Computed values

## Hf5Ta [P-62m]
r²SCAN results
density of states N(E) averaged over approximately E_F ± 0.2 eV: 1.073 states/eV per atom

## Pt₅ScAs [P4/mmm], in the unit cell of ScPt₅P
HSE06 results
density of states N(E) averaged over approximately E_F ± 0.2 eV: 0.102 states/eV per atom
G_H: 99.98 GPa
Young's modulus (Voigt–Reuss–Hill average): 266.2 GPa
C11: 374.5 GPa
C12: 219.1 GPa
C13: 197.8 GPa